First-principles data

compound & space group & case & method & result \\
\hline
InCu3O2 & R-3m, no. 166 & copper-site manganese (Mn_Cu), 1-in-12 replacement & GGA-PBE & lattice parameter a 5.957 Å; cell parameter along the c axis 9.844 Å; ⟨dNN⟩ (dopant site, 2-fold coordination) 1.885 Å; relative variation of the volume per atom 0.654 % \\
Ba2ZrSnO6 & P4/mmm & In substituting for Zr, 1 in 4 & r²SCAN & lattice parameter a 5.902 Å; cell parameter along the c axis 4.189 Å; ⟨dNN⟩ (dopant site, 6-fold coordination) 2.147 Å; relative variation of the volume per atom 0.628 % \\
PbHg2Zn3Se6 & Cm & As substituting for Se (site 6 of 6), 5.56% As & GGA-PBE & lattice parameter a 15.25 Å; cell parameter along the b axis 4.152 Å; cell parameter along the c axis 11.35 Å; ⟨dNN⟩ (dopant site, 4-fold coordination) 2.468 Å; relative variation of the volume per atom -0.040 % \\
TaNb2P3 & C2, no. 5 & - & r²SCAN & lattice parameter a 4.711 Å; cell parameter along the b axis 11.44 Å; cell parameter along the c axis 7.445 Å; lattice parameter β (conventional cell) 108.3 degrees \\